Computed values

- platinum dialuminide (PtAl2) (space group Fm-3m), (311) surface, outer planes as cut: Pt/Al/Al/Pt at depths of 0.0/0.4/1.3/1.8 Å: RPBE//rev-vdW-DF2 (remark: not checked against measurements) surface energy (at mid-range chemical potentials) 1.52 J/m²
- Pca2_1 ZrO2 (111) slab in vacuum (5 cation layers), c as the polar axis, biaxial strain of +1.5%, OH⁻/H⁺ adsorbed on the positive/negative polar surfaces, 1 each per 47 Å²: r2SCAN+rVV10 (remark: not checked against measurements) surface energy (mean of both faces, relative to the equally strained crystal and free H2O at 0 K) 1.24 J/m², energy relative to the bulk monoclinic (P21/c) phase without strain and free H2O at 0 K 417.2 meV per cation, energy of the equally strained crystal that it was cut from relative to the bulk monoclinic (P21/c) phase without strain 51.1 meV per cation, energy change from the bare film (per pair of charges put on the faces, taking up H2O, negative if favorable) -2.154 eV
- Pca2_1 HfO2 (101) slab in vacuum (8 cation layers), polarization along c, per 36 Å² cell: 2 H2O on each side, 1 H⁺ removed from the positive side and added to the negative side: r2SCAN+rVV10 (remark: not checked against measurements) surface energy (mean of both faces, relative to the crystal and free H2O at 0 K) 0.37 J/m², energy relative to the bulk monoclinic (P21/c) phase and free H2O at 0 K 148.6 meV per cation, energy of the crystal that it was cut from relative to the bulk monoclinic (P21/c) phase 44.8 meV per cation, energy change from the bare film (per cell, taking up H2O, negative if favorable) -9.105 eV
- free-standing (101)-cut membrane of rutile-structured SnO2 (P42/mnm) comprising 10 cationic layers, unpassivated: r2SCAN on r2SCAN+rVV10 geometries (remark: not checked against measurements) surface energy (mean of both faces) 1.72 J/m², energy relative to the bulk rutile (P42/mnm) phase 292.1 meV per cation, magnitude of the difference between its faces' vacuum levels 0.00 eV
- freestanding (110)-oriented tetragonal Hf0.5Zr0.5O2 (P42/nmc) thin film with a thickness of 2 cation layers, indices defined for lattice constants 3.6, 3.6, 5.2 Å, hafnium and zirconium occupying alternate planes, double-sided adsorption with 2 H2O per side in a 26 Å² cell: PBEsol on r2SCAN+rVV10 geometries (remark: the same calculation in r2SCAN+rVV10 missed its lab check) surface energy (mean of both faces, relative to the crystal and free H2O at 0 K) -0.29 J/m²
- free-standing (110)-cut membrane of rutile-structured GeO2 (P42/mnm) comprising 4 cationic layers, 2 by 1 cell, each surface having taken up 4 H2O for every 36 Å²: LDA on r2SCAN+rVV10 geometries (remark: the same calculation in r2SCAN+rVV10 missed its lab check) surface energy (mean of both faces, relative to the crystal and free H2O at 0 K) -1.37 J/m², energy change from the bare film (per H2O taken up, negative if favorable) -1.477 eV
- substrate-free ultrathin film of anatase-type TiO2 (parent space group I41/amd, (112) orientation, 6 cation layers), 1 O replaced by 2 Cl apiece on each surface per 29 Å² cell: HSE06 on r2SCAN+rVV10 geometries (remark: not checked against measurements) surface energy (mean of both faces, relative to the crystal and free HCl and H2O at 0 K) 0.54 J/m², energy change from the bare film (per O replaced by 2 Cl, taking up HCl and giving off H2O, negative if favorable) -0.604 eV, magnitude of the difference between its faces' vacuum levels 0.00 eV, change in ionisation energy from the bare film (from the bulk band edge, mean of both faces) 0.67 eV
- copper (Cu) (space group Fm-3m), (320) surface, vicinal to (110), no surface reconstruction: LDA on rescaled PBEsol geometries (remark: not checked against measurements) surface energy 2.16 J/m²; vs expt.: Cu (Fm-3m): mean surface energy = 1.72 J/m² (solid at melting point)